{"compound": "bilayer of WSSe (S-W-Se from the bottom) on MoSSe (Se-Mo-S from the bottom) sliding from AbA BcB to AbA CaC stacking", "system": "stacking written from the bottom layer up, anion sites capitalized, lattice mismatch fully accommodated by strain", "method": "rev-vdW-DF2", "remark": "not checked against measurements; sensitive to the choice of valence shells", "interlayer E_b (AbA CaC) [meV/Å²]": 22.63, "sliding energy barrier from AbA CaC stacking [meV per unit cell]": 17.89, "area-normalized sliding barrier from the AbA CaC state [meV/Å²]": 1.979, "sliding barrier (out of AbA BcB stacking) [meV per unit cell]": 16.62, "peak interlayer shear stress on sliding from AbA CaC stacking [MPa]": 533}
{"compound": "antiparallel bilayer HfS2 sliding from AbC AcB to AbC BaC stacking", "system": "biaxial strain ε = +2%, site order: bottom to top, uppercase = anion", "method": "optB86b-vdW", "remark": "not checked against measurements; sensitive to the choice of valence shells", "interlayer binding energy E_b [meV/Å²]": 19.95, "barrier to relative in-plane translation of the layers [meV per unit cell]": 12.30, "interlayer sliding barrier per unit area [meV/Å²]": 1.046, "maximum lateral force per unit area during interlayer sliding [MPa]": 247}
{"compound": "4-layer stack of InSe in AbbA BccB CaaC AccA stacking", "system": "registry given bottom first, anions in caps", "method": "r2SCAN+rVV10", "remark": "not checked against measurements", "interlayer E_bind (per interface) [meV/Å²]": 14.87, "out-of-plane potential difference (top minus bottom, in vacuum) [mV]": -1.9, "out-of-plane 2D polarisation (positive upwards) [pC/m]": -0.017}
{"compound": "bilayer WS2 (0° twist, sliding from AbA BcB to AbA CaC)", "system": "biaxial strain ε = +4%, site order: bottom to top, uppercase = anion", "method": "rev-vdW-DF2", "remark": "not checked against measurements; sensitive to the choice of valence shells", "interlayer binding energy E_b [meV/Å²]": 21.63, "barrier to relative in-plane translation of the layers [meV per unit cell]": 17.75, "interlayer sliding barrier per unit area [meV/Å²]": 1.886, "maximum lateral force per unit area during interlayer sliding [MPa]": 502}
{"compound": "a 5-layer stack of WSe2 in AbA CaC AbA BaB AbA stacking", "system": "sites lettered from the bottom, anions in capitals", "method": "DFT-LDA", "remark": "not checked against measurements; the LDA lacks long-range dispersion", "interlayer E_bind (per interface) [meV/Å²]": 12.93}
{"compound": "a 5-layer stack of H-MoTe2 in AbA BcB CaC AbA BcB stacking", "system": "sites lettered from the bottom, anions in capitals", "method": "r2SCAN+rVV10", "remark": "not checked against measurements", "interlayer E_bind (per interface) [meV/Å²]": 21.65, "out-of-plane potential difference (top minus bottom, in vacuum) [mV]": -212.7, "out-of-plane 2D polarisation (positive upwards) [pC/m]": -1.883}
{"compound": "a parallel bilayer of MoS2 sliding from AbA BcB to AbA CaC stacking", "system": "at -1% biaxial strain, sites lettered from the bottom, anions in capitals", "method": "rev-vdW-DF2", "remark": "not checked against measurements; sensitive to the choice of valence shells", "interlayer binding energy E_b [meV/Å²]": 22.61, "barrier to relative in-plane translation of the layers [meV per unit cell]": 15.57, "interlayer sliding barrier per unit area [meV/Å²]": 1.833, "maximum lateral force per unit area during interlayer sliding [MPa]": 514}
{"compound": "a bilayer of MoSSe (S-Mo-Se from the bottom) on WSe2 sliding from AbA BaB to AbA CbC stacking", "system": "sites lettered from the bottom, anions in capitals, strained to a common lattice", "method": "rev-vdW-DF2", "remark": "not checked against measurements; sensitive to the choice of valence shells", "interlayer E_b (AbA BaB) [meV/Å²]": 22.93, "sliding energy barrier from AbA BaB stacking [meV per unit cell]": 24.67, "area-normalized sliding barrier from the AbA BaB state [meV/Å²]": 2.676, "lateral sliding barrier from the AbA CbC-stacked structure [meV per unit cell]": 6.43, "peak interlayer shear stress on sliding from AbA BaB stacking [MPa]": 588}
{"compound": "bilayer of MoSSe (Se-Mo-S from the bottom) on MoSSe (S-Mo-Se from the bottom) sliding from AbA BcB to AbA CaC stacking", "system": "registry given bottom first, anions in caps", "method": "rev-vdW-DF2", "remark": "not checked against measurements; sensitive to the choice of valence shells", "interlayer binding energy E_b [meV/Å²]": 22.25, "barrier to relative in-plane translation of the layers [meV per unit cell]": 15.15, "interlayer sliding barrier per unit area [meV/Å²]": 1.679, "maximum lateral force per unit area during interlayer sliding [MPa]": 456}
{"compound": "a 5-layer stack of BN in Ab Bc Ca Ac Cb stacking", "system": "sites lettered from the bottom, anions in capitals", "method": "DFT-LDA", "remark": "not checked against measurements; the LDA lacks long-range dispersion", "interlayer E_bind (per interface) [meV/Å²]": 10.22}
{"compound": "monolayer WS2 supported by a polar CuInP2Se6 monolayer", "system": "2×2/1×1 stacking, polar layer strained to match, polarization pointing toward WS2 on its Cu side", "method": "optB86b-vdW", "remark": "not checked against measurements", "interlayer binding energy E_b [meV/Å²]": 21.65, "interlayer separation measured between the facing planes of atoms [Å]": 3.300, "electric potential of the vacuum above relative to the vacuum below [V]": 0.277}
{"compound": "bilayer of H-MoSTe (Te-Mo-S from the bottom) on WSe2 sliding from AbA BaB to AbA CbC stacking", "system": "stacking written from the bottom layer up, anion sites capitalized, lattice mismatch fully accommodated by strain", "method": "rev-vdW-DF2", "remark": "not checked against measurements; sensitive to the choice of valence shells", "interlayer E_b (AbA BaB) [meV/Å²]": 23.99, "sliding energy barrier from AbA BaB stacking [meV per unit cell]": 40.20, "area-normalized sliding barrier from the AbA BaB state [meV/Å²]": 4.213, "lateral sliding barrier from the AbA CbC-stacked structure [meV per unit cell]": 1.07, "peak interlayer shear stress on sliding from AbA BaB stacking [MPa]": 781}
{"compound": "a 3-layer stack of MoSi2N4 in AbBcBbA BcCaCcB AbBcBbA stacking", "system": "sites lettered from the bottom, anions in capitals", "method": "DFT-LDA", "remark": "not checked against measurements; the LDA lacks long-range dispersion", "interlayer E_bind (per interface) [meV/Å²]": 9.09}
{"compound": "a stack of α-In2Se3 (fourfold side down), α-In2Se3 (fourfold side down) and α-In2Se3 (fourfold side up) (bottom to top) in AbBcA CbBaC AcBbA stacking", "system": "sites lettered from the bottom, anions in capitals", "method": "r2SCAN+rVV10", "remark": "not checked against measurements; rough, as the gap is nearly or fully closed", "interlayer E_bind (per interface) [meV/Å²]": 15.85, "out-of-plane potential difference (top minus bottom, in vacuum) [mV]": -1077.4, "out-of-plane 2D polarisation (positive upwards) [pC/m]": -9.540}
{"compound": "bilayer MoSe2 (0° twist, sliding from AbA BcB to AbA CaC)", "system": "biaxial strain ε = +1%, site order: bottom to top, uppercase = anion", "method": "rev-vdW-DF2", "remark": "not checked against measurements; sensitive to the choice of valence shells", "interlayer binding energy E_b [meV/Å²]": 22.40, "barrier to relative in-plane translation of the layers [meV per unit cell]": 18.21, "interlayer sliding barrier per unit area [meV/Å²]": 1.900, "maximum lateral force per unit area during interlayer sliding [MPa]": 500}
{"compound": "bilayer of α-In2Se3-type In2S3 (fourfold side down) sliding from AbBcA BcCaB to AbBcA CaAbC stacking", "system": "registry given bottom first, anions in caps", "method": "rev-vdW-DF2", "remark": "not checked against measurements; rough, as the gap is nearly or fully closed; a layer's own planes slip at some shifts, so it may keep its form only by symmetry; sensitive to the choice of valence shells", "interlayer binding energy (in AbBcA BcCaB stacking) [meV/Å²]": 16.59, "peak interlayer shear stress (out of AbBcA BcCaB stacking) [MPa]": 398}